Calculated properties

Sn5TeS4 in Cc, (010) surface by r2SCAN => surface energy 0.10 J/m2
Tl2SiTe3 in P-1, #2 by r²SCAN+rVV10 => magnetic moment 0.00 μB/atom
Ru4OsGa5Al5 in I4, #79 by r²SCAN, with independent particles => film's extinction coefficient k at 365 nm 2.52, film's refractive index n at 365 nm 3.94
ScMn in P4/mmm, #123 by r2SCAN => shear modulus 44 GPa, Young's modulus 108 GPa
A-type dysprosium(III) oxide by r2SCAN => shear modulus 55 GPa, Young's modulus 147 GPa [measured: Dy2O3 (Ia-3): shear modulus = 65 GPa (ceramic, 298 K, extrapolated to zero porosity), Young's modulus = 160 GPa (ceramic)]
NiBe6 in R-3, #148, spin-orbit: if heavy by isotropic Eliashberg theory in r²SCAN => superconducting temperature by isotropic Eliashberg theory 2.8 K
IrSiP in Pmn21, (111) surface by r2SCAN => surface energy 1.77 J/m2
gold monosulfide in P2_1/c, #14, temperature: 600, bands: hse06, carriers: holes, doping: 19 by strained cells' levels (r²SCAN, without spin-orbit coupling) => holes' deformation potential 3.1 eV